compound & symmetry & system & theory & remark & surface energy [J/m²] \\
\hline
CuBe2AlTe4 & I-42m & (101) surface & r2SCAN+rVV10 & - & 0.64 \\
Al$_{2}$MoWB$_{2}$ (0 1 7) & Amm2, no. 38 & - & r2SCAN meta-GGA & - & 2.23 \\
NiMgLi$_{3}$O$_{2}$F$_{3}$ (1 0 3) & P2/m, no. 10 & - & r2SCAN meta-GGA & - & 0.65 \\
vanadium disilicide (1 1 3) & F222, no. 22 & - & r2SCAN meta-GGA & - & 2.22 \\
rhombohedral NdGd3Ge4O14 & R-3m & (10-17) slab & r2SCAN meta-GGA & may be polar & 1.36 \\
Sr2TiTaO6 & Fm-3m & (110) surface & r2SCAN+rVV10 & - & 1.70 \\
La6Ni6P16S & Cm & (021) surface, no spin & r2SCAN meta-GGA & - & 1.07 \\
Mg$_{6}$SiO$_{8}$ (2 1 0) & Fm$\bar{3}$m, no. 225 & - & r2SCAN meta-GGA & - & 1.70 \\
Nb3P & I-4 & (110) surface & r2SCAN meta-GGA & - & 2.07 \\
HfCrAsO$_{6}$ (10$\bar{1}$3) & P$\bar{3}$1c, no. 163 & - & r2SCAN+U & - & 1.53 \\
Hg$_{2}$As$_{3}$P (0 0 1) & Pc, no. 7 & - & r2SCAN meta-GGA & - & 0.31 \\
GaBeBO$_{4}$ (0001) & R$\bar{3}$, no. 148 & - & r2SCAN meta-GGA & - & 0.97 \\